Calculated properties

| compound | system | theory | remark | result |
|---|---|---|---|---|
| α-cristobalite SiO2(101) with 4.9 single Si-OH groups per nm² | reaction O-BCl2* + H2O + H2O → O-BCl(OH)* + HCl + H2O (co-reactant's ligand exchange; following O-H* + BCl3 → O-BCl2* + HCl; the grafted B is bonded to one O of the surface), 1.63 nm² simulation cell | transition-state theory on ωB97M-V//r2SCAN+rVV10 with a CCSD(T) cluster correction | r2SCAN+rVV10 missed its lab check on barriers; the products lie above the transition state | base-10 logarithm of the rate constant (s⁻¹) at 100 °C, with the adsorbed state as the initial state 8.3; base-10 logarithm of the rate constant (s⁻¹) at 200 °C, with the adsorbed state as the initial state 9.3; base-10 logarithm of the rate constant (s⁻¹) at 300 °C, with the adsorbed state as the initial state 9.9; base-10 logarithm of the rate constant (s⁻¹) at 400 °C, with the adsorbed state as the initial state 10.4 |
| Si(100)-(2×1):H,OH in which every dimer carries one OH and one H and every OH sits on the same side of the row | etch step (*Si)2(*SiH)Si(OH) + H2O(g) + H2O(g) → (*Si)(*SiH)Si(OH)2 + *SiH + H2O(g) (H2O breaking the Si-Si back bond, with a second H2O as the proton's relay), in-plane supercell area: 1.18 nm2 | transition-state theory on ωB97M-V//r2SCAN+rVV10 with a CCSD(T) cluster correction | r2SCAN+rVV10 missed its lab check on barriers; a higher saddle may lie on the way | base-10 logarithm of the forward rate constant in s⁻¹ at 25 °C, with the adsorbed state as the initial state -18.5; base-10 logarithm of the forward rate constant in s⁻¹ at 250 °C, with the adsorbed state as the initial state -5.5; base-10 logarithm of the forward rate constant in s⁻¹ at 600 °C, with the adsorbed state as the initial state 1.4 |
| otherwise hydrogen-covered silicon (110) surface | reaction GeH4(g) → GeH3* + H* (dissociative adsorption) at two bonded surface atoms (bare Ge and bare Ge), 1.25 nm² simulation cell | transition-state theory on HSE06-D3(BJ)//r2SCAN+rVV10 | r2SCAN+rVV10 missed its lab check on barriers | base-10 logarithm of the rate constant (s⁻¹) at 800 °C, with the adsorbed state as the initial state 8.5; base-10 logarithm of the rate constant (s⁻¹) at 1000 °C, with the adsorbed state as the initial state 9.1 |